reaction of Si(OH)$_{2}$F-OH with HF and HCl in water that cleaves its Si-O bond, associative reaction path, 1 M etchant as a preformed complex, 3 added explicit waters by ωB97M-V/SMD//B3LYP-D4 (remark: this method missed its lab check; in ωB97M-V/SMD it lies below a neighboring minimum, so is no barrier from that side) => relative free energy of the second transition structure (H transfer) at 25 °C, with the sum of the isolated reactants set to zero 20.8 kJ mol⁻¹
chlorinated monoclinic HfO2(-111), with 2.3 terminal Cl and 6.9 bridging Cl per nm², recoil ejection of HfCl from the surface, kick along the outward normal to the group HfCl as a whole with ligands that it shared with its neighbours, which has 6 Hf-O, 1 Hf-Cl and 1 Cl-Hf bonds to the surface and whose Hf lies 2.88 Å below the highest atom, 1.31 nm² cell at 0 K, one trajectory after a recoil of 15.58 eV by r2SCAN molecular dynamics (remark: may be off, as the trajectory didn't conserve energy well) => polar emission angle of HfCl$_{3}$O on clearing the surface 10 °, lateral center-of-mass kinetic energy of HfCl$_{3}$O upon detachment from the surface 0.06 eV, rotational and vibrational kinetic energy of HfCl$_{3}$O on leaving the surface 0.41 eV, E$_{k}$(slab) when the HfCl$_{3}$O gets clear of the surface 2.58 eV, maximum atomic displacement in the slab as the HfCl$_{3}$O clears the surface 2.44 Å
h-BN [P63/mmc], Al on B's site next to Be on B's site, at the measured lattice, charge +1, spin 1, about C1 symmetry, nucleus: N with 2 B at 1.42 Å and 1 Be at 1.55 Å, 2.54 Å from the atom with the most spin by DD-PBE0 on HSE06 geometries => isotropic hyperfine parameter A$_{iso}$ of ¹⁴N 5.47 MHz, dipolar hyperfine coupling T of ¹⁴N (A∥ = A$_{iso}$ + 2T) 3.15 MHz, e²Qq/h (¹⁴N) -1.83 MHz, net spin within the atom's Voronoi cell 0.128 electrons
sub-surface interstitial H below Ni(111) in its ferromagnetic state, weakest-bound of 7 H_ads per cell (14.7 nm⁻²) taken to its lowest-energy site with depth between 2.15 and 4.3 Å, the rest remaining H_ads by rev-vdW-DF2 => lowest of the three vibrational frequencies of H (host atoms fixed) 791 cm^-1, median of the three hydrogen vibration frequencies in the rigid-lattice approximation 809 cm^-1, highest of the three vibrational frequencies of H (host atoms fixed) 825 cm^-1
Al(acac)(CH$_{3}$) → Al(CH$_{3}$) + acac, all adsorbed on Ru(10$\bar{1}$1), acac: acetylacetonate by RPBE//rev-vdW-DF2 (remark: the barrier may be too low, as DFT didn't follow the whole path) => E$_{TS}$ − E$_{IS}$, with the adsorbed reactant as initial state 1.07 eV
α-cristobalite SiO2(101) with 4.9 single silanols per nm², band of the bend of OH bonded to Hf (one mode per cell) at the reacting site after the step O-Hf(OMe)3* + H2O → O-Hf(OH)(OMe)2* + MeOH (earlier: Hf(OMe)4 monomer binds at O-H and loses OMe as MeOH), 1.6 nm² cell by PBEsol (remark: not checked against measurements; the product may have lower forms; less sure, as it couples to atoms that were held) => out-of-plane IR intensity per cell 5.9 km/mol
6-layer WSe$_{2}$ film with layer sequence AbA BcB AbA BcB CaC AbA (anion sites in capitals, lettered from the bottom), stacking listed bottom to top, anions in uppercase by r2SCAN+rVV10 => interlayer spacing between layers 1 and 2 from the bottom (nearest atomic planes) 3.275 Å, interlayer spacing between layers 2 and 3 from the bottom (nearest atomic planes) 3.267 Å, interlayer spacing between layers 3 and 4 from the bottom (nearest atomic planes) 3.267 Å, interlayer spacing between layers 4 and 5 from the bottom (nearest atomic planes) 3.267 Å, interlayer spacing between layers 5 and 6 from the bottom (nearest atomic planes) 3.276 Å
monolayer H-terminated Si(111) (one H per top Si atom) after uptake of a further 10.4 H atoms per nm², reaction 1/2 H2(g) → H(surface), cell area 1.15 nm² by RPBE//r2SCAN+rVV10 (remark: r2SCAN+rVV10 missed its lab check on metals; a rebuilt layer, which a real surface needn't reach) => incremental reaction energy, averaged from 6.9 per nm² up to this coverage -0.10 eV
HfC [No. 225], Ni dopant on a C site by PBEsol on r2SCAN geometries (remark: not checked against measurements) => heat of solution of nickel (references: bulk Ni, diamond-phase carbon) 3.32 eV
MoF5* + SiI3* → MoF4* + SiFI3* on Si-terminated h-MoSi2(10-11) by r2SCAN+rVV10//rev-vdW-DF2 (remark: the same calculation in rev-vdW-DF2 missed its lab check; the surface itself rearranges; an adsorbate has partly split; the path's real top is probably higher; only an estimate, as no saddle converged) => barrier height from the separately adsorbed reactants 2.38 eV
2H-AlN, Zr-vacancy pair (Zr$_{\mathrm{Al}}$–V$_{\mathrm{Al}}$), charge 0, spin 1, about Cs symmetry, nucleus: N with 4 Al at 1.89 to 1.90 Å, 2.89 Å from the atom with the most spin, mean of 2 alike by PBEsol on HSE06 geometries => isotropic hyperfine parameter A$_{iso}$ of ¹⁴N 1.55 MHz, dipolar hyperfine coupling T of ¹⁴N (A∥ = A$_{iso}$ + 2T) 1.40 MHz, e²Qq/h (¹⁴N) -0.07 MHz, net spin within the atom's Voronoi cell 0.051 electrons
out-diffusion of hydrogen at the stepped (211) surface of rhodium, H coverage 9.9 atoms/nm² (7 per cell), most weakly bound atom moving from its most stable subsurface site (depth ≤ 2.15 Å) to its most stable surface site, the rest staying adsorbed by BEEF-vdW on rescaled rev-vdW-DF2 geometries (remark: not checked against measurements; the saddle leads to a state with another adatom moved) => overall barrier height excluding zero-point energy 0.16 eV
reaction of F⁻ with SiF$_{3}$-C$_{6}$H$_{5}$ in water that breaks the Si-C bond (cluster model of an as-made or post-plasma low-k film), explicit solvation by 3 further H2O, 1 mol dm⁻³ etchant, by an associative mechanism by r2SCAN-D4/SMD//B3LYP-D4 (remark: this method missed its lab check; no saddle was found, so a constrained structure stands in for it) => activation free energy from the separated reactants to the first transition state (Si–F bond formation) at 25 °C 27.7 kJ mol⁻¹
α-Al$_{2}$O$_{3}$ [No. 167], Pt dopant on an Al site, total magnetic moment 2 μB for q = -1 and 1 μB for q = -2 by DD-r2SCAN (remark: one charge is never the lowest (negative U)) => (-1/-2) CTL above the VBM 7.28 eV, (-1/-2) CTL below the CBM 2.87 eV
a-InGaZnO (In:Ga:Zn = 3:1:1), O atom (bonded to 2 In, 1 Ga and 1 Zn at 1.86 to 2.22 Å), defect-free, melt-quenched sample 6 by r2SCAN (remark: such values missed their lab check; a learned potential made the glass) => ¹⁷O quadrupole coupling constant (C_Q) -1.96 MHz, electric field gradient asymmetry parameter 0.31
bixbyite Sc$_{2}$O$_{3}$, Ni interstitial by HSE06 (remark: a lower state may be missing; less sure for a partly filled d or f shell; a charge may not be stable; the host's gap may be too narrow; this method missed its lab check) => (+3/+2) CTL above the VBM 0.40 eV, (+3/+2) CTL below the CBM 5.31 eV
amorphous oxide of In and Zn in the atomic ratio 2:1, In atom (bonded to 6 O at 2.10 to 2.26 Å), defect-free, melt-quenched sample 5 by r2SCAN (remark: such values missed their lab check, which had only other elements; a learned potential made the glass) => nuclear quadrupole interaction constant C_Q(¹¹⁵In) -174 MHz, electric field gradient asymmetry parameter 0.87
4H-SiC(0001) with one hydrogen atom on every top Si atom, reaction Si-H* + AlMe3 → Si-AlMe2* + CH4 (ligand exchange on a hydrogen-ended surface), simulation cell of area 0.98 nm² by r2SCAN+rVV10 (remark: on the hexagonally stacked one of this polytype's two terraces; charges from the smooth valence density) => AIM charge of the reacting Si atom in the transition structure 1.94 e, AIM charge of the reacting H atom in the transition structure -0.23 e, AIM charge of the reacting Al atom in the transition structure 2.23 e, AIM charge of the reacting C atom in the transition structure -0.57 e
ZB GaAs, Ga-Si pair (Ga$_{\mathrm{As}}$–Si$_{\mathrm{As}}$), charge 0, spin 1/2, about C1 symmetry, nucleus: Si with 4 Ga at 2.36 to 2.45 Å, part of the defect, 4.09 Å from the atom with the most spin by HSE06 (remark: sensitive to the k-mesh; the isotropic part lacks core polarization) => ²⁹Si isotropic hf coupling (A$_{xx}$ + A$_{yy}$ + A$_{zz}$)/3 -0.23 MHz, A$_{dip}$(²⁹Si) (A∥ = A$_{iso}$ + 2A_dip) -1.25 MHz
cubic Y$_{2}$O$_{3}$, Hf dopant on an Y site, Y site, CN = 6 (O), d$_{avg}$ = 2.28 Å, M = 0 μB (q = +1), 1 μB (q = 0), metastable at q = +1 by r2SCAN (remark: this method missed its lab check) => (+1/0) CTL above the VBM 4.37 eV, (+1/0) CTL below the CBM 0.30 eV
a-InGaZnO (In:Ga:Zn = 1:1:2), O atom (bonded to 1 In, 1 Ga and 1 Zn; 2.98 Å from the defect) at interstitial H (charge -1; as H on metal; nearest metals Zn at 1.7 Å, In at 2.0 Å, In at 2.8 Å, Zn at 3.1 Å and Ga at 3.4 Å) by r2SCAN (remark: such values missed their lab check; a learned potential made the glass; usually not the lowest form at this charge) => ¹⁷O quadrupole coupling constant (C_Q) 5.44 MHz, electric field gradient asymmetry parameter 0.72
oxygen vacancy near the a-SiO$_{2}$/β-Ga$_{2}$O$_{3}$($\bar{2}$01) interface, 6.1 Å into the β-Ga$_{2}$O$_{3}$ layer from interface 1, site with 4 gallium neighbours by TASK (remark: one site in one model; shallow levels aren't counted) => favoured charge state q at E$_{F}$ = E$_{VBM}$ of β-Ga$_{2}$O$_{3}$ 2 e, stable charge with the Fermi level at the CBM of β-Ga$_{2}$O$_{3}$ 0.00 e
rhombohedral LaAlO$_{3}$ [No. 167], Hf-Si pair (Hf$_{\mathrm{Al}}$–Si$_{\mathrm{Al}}$), q = +2 by r2SCAN => net Bader charge of one oxygen atom located 0.2 Å from the centre of the defect -1.48 e, mean QTAIM charge q(O) of 2 atoms 2.5 Å from the centre of the defect -1.56 e, q$_{Bader}$(O) at 2.7 Å from the defect centre (mean of 2 atoms, lower-valued of 2 distinct sets there) -1.56 e, q$_{Bader}$(O) at 2.7 Å from the defect centre (mean of 2 atoms, higher-valued of 2 distinct sets there) -1.45 e, mean QTAIM charge q(O) of 2 atoms 2.9 Å from the centre of the defect -1.45 e, net Bader charge of one oxygen atom located 3.7 Å from the centre of the defect -1.57 e
SiH$_{2}$-elimination step cyclo[C(CH$_{3}$)(SiH$_{2}$)CHCHCHCH]* → (MeCp)* + SiH$_{2}$* on an Si-terminated HfSi(210) slab (cell axes ordered b < c < a) by harmonic transition-state theory on r2SCAN+rVV10//rev-vdW-DF2 (remark: the same calculation in rev-vdW-DF2 missed its lab check on barriers) => log10 of the forward rate constant in s⁻¹ at 200 °C 9.8, log10 of the forward rate constant in s⁻¹ at 300 °C 10.6, log10 of the forward rate constant in s⁻¹ at 400 °C 11.2, log₁₀(k_−1/s⁻¹), reverse step, per site with θ = 1 for each reacting adsorbate, T = 300 °C 2.6